Compound, Symmetry, expt., Functional, Result
Re3Os4Pt, P-6m2, -, r2SCAN, shear modulus 251 GPa; Young's modulus 624 GPa
Hf2Ti5N9, C2/m, -, r2SCAN, density 7.34 g/cm³; energy above competing phases -5 meV/atom; cohesive energy 6.75 eV/atom; states at Fermi level 0.07 per eV per atom
(021)-oriented Cs4Te2Se3S surface, Pm, -, r2SCAN+rVV10, surface energy 0.30 J/m2
Pd5BH4, R-3m, -, r2SCAN, net magnetic moment 0.00 μB/atom
Sr3CaB8O16, P2, -, r2SCAN, formation energy -2.91 eV/atom
GdFeNi2, P63/mmc, -, "phonons alone in PBEsol, with the spins held in order, at 300 K", phonon-limited mean free path of electrons at 300 K 6.2 nm; phonon-limited resistivity at 300 K 59.81 μΩ cm
Cu2Bi4Te, R-3m, -, r2SCAN+rVV10, density 9.01 g/cm³; energy above competing phases 85 meV/atom; cohesive energy 2.98 eV/atom; states at Fermi level 0.236 per eV per atom
MgMnSi, Pnma, -, r2SCAN, shear modulus 47 GPa; Young's modulus 114 GPa
silver monoiodide (AgI), Fm-3m, AgI (phase not stated): formation enthalpy = -61.84 kJ/mol (298 K), HSE06, formation energy -0.33 eV/atom
PdPt2Be6, C222, -, r2SCAN, net magnetic moment 0.00 μB/atom
Fe3Ni2Cu3, P4/mmm, -, r2SCAN, shear modulus 76 GPa; Young's modulus 200 GPa
Ca2HfSnO6, R3, -, r2SCAN, net magnetic moment 0.00 μB/atom
Mg3ScTi15N20, R3m, -, r2SCAN, density 4.90 g/cm³; energy above competing phases 38 meV/atom; cohesive energy 6.27 eV/atom; states at Fermi level 0.23 per eV per atom
Hf4BiN2, R-3m, -, HSE06+D3, calculated band gap 0.00 eV
LiAgInAlSe4, I-4, -, HSE06+D3, calculated least direct gap 2.50 eV; density 4.92 g/cm³; energy above competing phases -3 meV/atom
(210)-oriented MgNbB4 surface, Pmma, -, r2SCAN, surface energy 2.55 J/m2